We ran r2SCAN on a Zn atom (bonded to 4 O at 1.91 to 2.03 Å) in In-Ga-Zn oxide (amorphous, 2:3:1 metal atomic ratio) (quenched sample no. 6, free of defects) (remark: such values missed their lab check; a learned potential made the glass) and found that its ⁶⁷Zn C_Q is 12.9 MHz and its quadrupole asymmetry parameter η is 0.55. When thermal ALD of Ni on Ni(111) from Ni(EtCp)2, then O2, then H2 (doses: 10 Pa for 2 s then 100 Pa for 10 s then 100 Pa for 10 s, with 5 s purges) is calculated with a mean-field microkinetic model on RPBE//rev-vdW-DF2 (worse than guessing on published processes) (remark: this model missed its lab check; the model has no sink for the precursor's carbon, so any that stays limits growth; no growth of Ni; that may be false, as this functional puts deposition too far uphill), the net Ni GPC at 100 °C is 0.00 atoms/nm², the net Ni GPC at 200 °C is 0.00 atoms/nm², the net Ni GPC at 300 °C is 0.00 atoms/nm² and the net Ni GPC at 400 °C is 0.00 atoms/nm². When an O atom (bonded to 2 In, 1 Ga and 1 Zn; 3.05 Å from the defect) at an O vacancy (charge +2; the missing O was bonded to 2 In and 2 Zn; nearest metals In at 2.3 Å, In at 2.6 Å, Zn at 2.7 Å, Zn at 3.0 Å and Zn at 3.1 Å) in In-Ga-Zn oxide (amorphous, 2:1:3 metal atomic ratio) is calculated with r2SCAN (remark: not checked against measurements; a learned potential made the glass; without the cell's charged background, about 0.2 eV higher per unit of positive charge; with the core hole its sign may differ), the O 1s binding energy shift without final-state effects, relative to the O average in the defect-free film is 0.36 eV and the defect-induced initial-state shift in the O 1s binding energy of the same atom is 0.28 eV. We ran r2SCAN on Ca migration by the vacancy mechanism in Mo3Al in Pm-3n (on Mo's site, paired with a vacancy of Mo, rich limits set by the pure elements or spontaneous vacancies, ignoring other compounds) (remark: this method missed its lab check; an upper bound; diffusion in real samples may be far faster) and found that its activation energy for diffusion including vacancy formation in the molybdenum-rich limit is 6.07 eV and its activation energy for diffusion including vacancy formation in the aluminum-rich limit is 5.72 eV. When the N_O–Hf_Al center in α-Al₂O₃ (charge +1, spin 1/2, about C1 symmetry, nucleus: N with 3 Al at 1.91 to 2.06 Å and 1 Hf at 2.16 Å, part of the defect and with the most spin) is calculated with PBEsol on HSE06 geometries, the ¹⁴N isotropic hyperfine coupling constant is 18.0 MHz, the nitrogen-14 anisotropic hyperfine parameter (A∥ − a)/2 is 33.5 MHz, the ¹⁴N NQCC is 5.26 MHz and the atomic spin population (Voronoi partitioning) is 0.723 electrons. We ran rev-vdW-DF2 on the reaction CpH* → (Cp)* + H* on Ni-terminated δ-Ni2Si(100) (axes b < a < c) precovered with 15.3 Si per nm² (supercell area of 1.05 nm²) and found that its breaking C-H bond distance at the TS is 1.35 Å, its ν‡ (magnitude of the imaginary frequency, fixed slab) is 876 cm^-1, its net Bader charge of the adsorbate at the transition state is -0.46 e and its ZPE correction to the forward barrier is -0.20 eV. When the band of the bend of OH bonded to Ga and In (the higher in wavenumber of 2 such; one mode per cell) at the reacting site before the step O-H* + HfCl4 → O-HfCl3* + HCl on amorphous InGaZnO₄ with a surface OH density of 6.9 nm⁻² (1.2 nm² surface cell) is calculated with PBEsol (remark: such values missed their lab check in r2SCAN+rVV10; one small patch, and a learned potential made the glass), the vibrational frequency in the harmonic approximation is 1073 cm^-1. We ran HSE06-D3(BJ)//r²SCAN+rVV10 on the reaction O-Sn(OMe)3* + H2O → O-Sn(OH)(OMe)2* + MeOH (co-reactant's ligand exchange; following O-H* + Sn(OMe)4 → O-Sn(OMe)3* + MeOH; the grafted Sn is bonded to one O and one OH of the surface) on α-cristobalite SiO2(101) with 4.9 single silanols per nm² (1.63 nm² cell) (remark: not checked against measurements) and found that its ΔE_ads of the pre-reaction complex (negative when bound) is -0.87 eV, its overall reaction energy ΔE (isolated reactants → isolated products) is 0.09 eV, its reaction energy at the best site found, after byproduct desorption and relative to the separated reactants is -0.02 eV, its energy change on going from infinitely separated reactants to surface-bound products, before any desorb is -0.79 eV and its energy of desorption of the volatile reaction product is 0.88 eV. We ran rev-vdW-DF2 on an ordered monolayer of the thiol C12H10S (R-SH → RS* + ½ H2, R = biphenyl-4-yl) on pristine RuAl(110) (coverage 3.99 molecules nm⁻², 2 per surface cell) (remark: this kind of calculation missed its lab check; r2SCAN+rVV10's magnetism here may be an artefact) and found that its monolayer thickness (top atom of the uncoated surface to top atom of the molecules, excluding H) is 9.1 Å. When a Zn atom (with a share of the trapped electrons; neighbours O at 2.00, 2.04 and 2.13 Å; nearest metal Ga at 2.60 Å; 1.6 Å from the defect) at an O vacancy (charge 0; the missing O was bonded to 1 Ga and 2 Zn; nearest metals Ga at 1.5 Å, Zn at 1.6 Å, Zn at 2.5 Å, Ga at 3.2 Å and Ga at 3.5 Å) in a-Ga-Zn-O (cation ratio Ga:Zn = 5:1) is calculated with r2SCAN (remark: not checked against measurements; a learned potential made the glass; with the core hole its sign may differ), the Zn 1s binding energy shift without final-state effects, relative to the Zn average in the defect-free film is 0.66 eV and the defect-induced initial-state shift in the Zn 1s binding energy of the same atom is 0.83 eV. We ran r²SCAN+rVV10//rev-vdW-DF2 on dissociation of adsorbed Ru(acac)2(CO)₂ into Ru(acac)(CO)₂* and acac* on ruthenium(0001) bearing an Al precoverage of 13.2 nm⁻² (1.59 nm² cell, acac: acetylacetonate) (remark: the same calculation in rev-vdW-DF2 missed its lab check on clean surfaces' barriers; the surface itself rearranges; the search may have missed a lower arrangement of the layer; it binds differently on the clean surface; the clean surface's value is doubtful) and found that its difference in gas-referenced transition-state energy between the covered and clean surfaces (covered − clean) is -0.12 eV. When CH₃CH(CH₃)OH adsorbed on Ir(111) with a precoverage of 2.9 PF₃ nm⁻² (supercell area of 1.03 nm²) is calculated with RPBE//rev-vdW-DF2 (remark: the same calculation in rev-vdW-DF2 missed its lab check on clean surfaces), the ΔE_ads (negative for stable adsorption) is 0.09 eV and the coverage-induced change in adsorption energy from the clean surface (positive if weaker) is 0.05 eV. When Si–Si bond cleavage in the silicon cluster model Si(SiH₃)₂F-SiH₃ by HF₂⁻ in the presence of NH₄⁺ in aqueous solution (with 3 extra water molecules treated explicitly, 1 mol L⁻¹ preassembled etchant, via an associative pathway) is calculated with ωB97M-V/SMD//B3LYP-D4 (remark: this method missed its lab check), the free energy of the pre-reaction complex with respect to the isolated reactants at 25 °C is 14.0 kJ/mol, the ΔG of the adduct intermediate with respect to the separate reactants at 25 °C is 18.4 kJ/mol, the ΔG‡ of TS2 for Si–Si scission with 2 H transfers at 25 °C, measured from the separated reactants is 86.3 kJ/mol and the relative Gibbs energy of the post-reaction complex (25 °C, separated reactants as zero) is -96.7 kJ/mol. When the Hᵢ–Ca_Hf center in m-HfO₂ (charge 0, spin 1/2, about C1 symmetry, nucleus: O with 1 H at 1.78 Å, 2 Hf at 2.02 to 2.07 Å and 1 Ca at 2.24 Å, 2.76 Å from the atom with the most spin) is calculated with PBEsol on HSE06 geometries (remark: this charge is never the stable one), the ¹⁷O isotropic hyperfine coupling constant is -2.71 MHz, the electron–nuclear dipolar coupling constant T for ¹⁷O (A∥ = A_iso + 2T) is -4.11 MHz, the ¹⁷O nuclear quadrupole coupling e²Qq/h is 1.67 MHz and the atomic spin population (Voronoi partitioning) is 0.025 electrons. We ran LAK on r²SCAN geometries on an O atom (bonded to 2 In and 1 Ga; to 2 In and 2 Ga without the defect; 3.73 Å from the defect) at interstitial H (charge -1; as a hydroxyl; nearest metals Ga at 2.3 Å, Ga at 2.5 Å, In at 2.6 Å, In at 3.1 Å and In at 3.2 Å) in In-Ga-Zn oxide (amorphous, 3:2:1 metal atomic ratio) (remark: such values missed their lab check; a learned potential made the glass; metals trap two of the electrons, and in HSE06 such forms are almost never as stable as charge +1; includes a lasting rearrangement of the glass) and found that its ¹⁷O quadrupolar coupling constant C_Q is 1.86 MHz. We ran HSE06 on Zr on Al's site next to a vacancy of N in wurtzite AlN in P63mc (charge -1, spin 1/2, about Cs symmetry, nucleus: Al with 3 N at 1.91 to 1.95 Å, 2.75 Å from the atom with the most spin) (remark: the isotropic part lacks core polarization) and found that its ²⁷Al Fermi contact coupling A_iso is -46.6 MHz and its b(²⁷Al) = (A∥ − A_iso)/2 is -2.56 MHz. We ran PBEsol on layered hexagonal (held flat) AlN with Mg on 25% of the cation sites and Zr on 25% of the cation sites, with the dopants confined to every second basal plane (stress-free, Al24Mg12Zr12N48 cell) (remark: not checked against measurements) and found that its lattice parameter a is 3.503 Å and its c lattice parameter is 4.375 Å. We ran HSE06 on the Ga_Hf–F_O center in ordered Hf₀.₅Zr₀.₅O₂ in Pc (polar orthorhombic phase, Hf and Zr in alternate (001) planes, charge +1, spin 1/2, on the O site with 2 Hf and 1 Zr at a mean 2.11 Å, about C1 symmetry, nucleus: O with 1 Ga at 2.02 Å, 1 Zr at 2.37 Å and 1 Hf at 2.40 Å, with the most spin) (remark: a lower, rearranged state exists) and found that its ¹⁷O isotropic hyperfine coupling constant is -53.5 MHz, its electron–nuclear dipolar coupling constant T for ¹⁷O (A∥ = A_iso + 2T) is -130 MHz, its ¹⁷O nuclear quadrupole coupling e²Qq/h is -13.8 MHz, its η is 0.35, its atomic spin population (Voronoi partitioning) is 0.881 electrons and its s-orbital spin population in the atom's PAW sphere is 0.013 electrons. We ran r²SCAN molecular dynamics on a primary knock-on gallium atom in GaP in F-43m (13.1 eV transferred to an atom coordinated to 4 P, single event, 144 atoms per cell, 0 K, initial momentum along [-1 1 0.2], 43° off the direction to a bonded atom, Ga lying 3.8 Å downrange at a lateral offset of 0.5 Å) and found that its PKA displacement at t = 6.77 fs is 0.40 Å, its PKA displacement at t = 8.7 fs is 0.52 Å, its PKA displacement at t = 12.68 fs is 0.74 Å, its PKA displacement at t = 19.11 fs is 1.07 Å, its PKA displacement at t = 26.09 fs is 1.39 Å and its PKA displacement at t = 39.08 fs is 1.93 Å. We ran r2SCAN on an O atom (bonded to 1 In and 3 Zn; 3.08 Å from the defect) at an O vacancy with one H 3.9 Å away (charge -1; as H on metal; the missing O was bonded to 1 In and 3 Zn; the metals nearest to the vacant site are In at 1.7 Å, Zn at 1.8 Å, In at 2.4 Å, In at 2.5 Å and Zn at 3.2 Å) in a-In-Zn-O (cation ratio In:Zn = 1:2) (remark: such values missed their lab check; a learned potential made the glass; it may ionize in a larger cell; metals trap two of the electrons, and in HSE06 such forms are almost never as stable as charge +1; includes a lasting rearrangement of the glass) and found that its ¹⁷O quadrupolar coupling constant C_Q is 2.34 MHz and its quadrupole asymmetry parameter η is 0.54. When the Cr_C defect in β-SiC (charge state +2, 2 unpaired electrons, off-site Cr resembling a vacancy-interstitial pair, free-carrier scattering neglected, defect concentration 1 × 10²⁰ cm⁻³) is calculated with PBEsol (partly with r²SCAN force constants) + T-matrix and Boltzmann transport (remark: the same calculation in r2SCAN missed its lab check on dopants that give free carriers; the defect's scattering is probably a little low; leaves out scattering by the defect's spin or reorientation; may not be converged in the phonon mesh; from a small supercell, whose images affect the defect strongly; the force constants are rough; sensitive to a small gap between the defect's levels), the lattice thermal conductivity at room temperature with defect scattering from force-constant changes only is 135 W/mK. We ran dielectric-dependent range-separated hybrid r²SCAN on free-standing 2H-MoS₂ monolayer with Zr at the S site and found that its most stable charge state for EF at midgap is 0.00 e, its highest stable charge state is 1 e and its most negative stable charge state is 0.00 e. We ran r²SCAN on HSE06 geometries on the Au_C defect in C in Fd-3m (charge -2, spin 1/2, about Cs symmetry, nucleus: C with 4 C at 1.52 to 1.55 Å, 2.32 Å from the atom with the most spin, mean of 2 alike) (remark: in a test radical the isotropic part was over 25% off the all-electron value) and found that its isotropic HFCC for ¹³C is 35.5 MHz and its axial component b of the carbon-13 hyperfine tensor (A∥ = a + 2b) is 3.03 MHz. When the reaction Si-N + H2S → Si-SH + H-N of one molecule with one Si-N bond in amorphous SiOCN with 11% H (modelled as Si40O40N18C10H14) (at one 1.74 Å bond picked as typical, with the attacked Si bonded to 2 O and 2 N, and the leaving N to 3 Si at angles of 107° and 124° to the bond) is calculated with r²SCAN+rVV10 (remark: barely checked against measurements; the glass is a bond-switching model; probably about 0.2 eV too low, to judge by coupled cluster on molecules), the TS energy (relative to the isolated molecule and bare glass) is 2.14 eV and the transition-state energy above the molecule's lowest state beside the bond is 2.74 eV.